Calculations on CuCoO2 delafossite with PBE yield a net spin moment of 0.00 Bohr magnetons per atom.
With r2SCAN+rVV10, we obtain for HgAu2S2 (No. 64) a net spin moment of 0.00 Bohr magnetons per atom.
Calculations on KCaBi (P4/nmm) with vdW-DF-cx yield a net spin moment of 0.00 Bohr magnetons per atom.
Calculations on Re5Ni (No. 189) with r²SCAN yield a net spin moment of 0.00 Bohr magnetons per atom.
With r²SCAN, we obtain for RbNdTa2O7 (No. 123) (remark: 4f moments left out) a net spin moment of 0.00 Bohr magnetons per atom.
Calculations on CoFeMoO6 (No. 113) with r2SCAN+rVV10 yield a net spin moment of 0.00 Bohr magnetons per atom.
Calculations on Ce2Mn2Cu9Zn6 (No. 166) with PBE yield a net spin moment of 0.00 Bohr magnetons per atom.
With r²SCAN, we obtain for Ba4SnTeS4 (No. 11) a net spin moment of 0.00 Bohr magnetons per atom.
With r²SCAN, we obtain for Cu2Mn3O8 (C2/m) a net spin moment of 0.00 Bohr magnetons per atom.
With PBE, we obtain for potassium phosphate tribasic (K3PO4) (No. 59) a net spin moment of 0.00 Bohr magnetons per atom.
Calculations on Gd2NbB6 (No. 191) with PBE yield a net spin moment of 0.00 Bohr magnetons per atom.
With r²SCAN, we obtain for Li4Ni2CoAlO8 (No. 2) a net spin moment of 0.00 Bohr magnetons per atom.
With r²SCAN, we obtain for TlBe2(BO3)F2 (No. 155) a net spin moment of 0.00 Bohr magnetons per atom.
Calculations on TmAg3Zn2 (No. 20) with r²SCAN (remark: 4f moments left out) yield a net spin moment of 0.00 Bohr magnetons per atom.
With r²SCAN, we obtain for DyAsTe (No. 62) (remark: 4f moments left out) a net spin moment of 0.00 Bohr magnetons per atom.
Calculations on EuNiIr (No. 63) with r²SCAN yield a net spin moment of 2.10 Bohr magnetons per atom.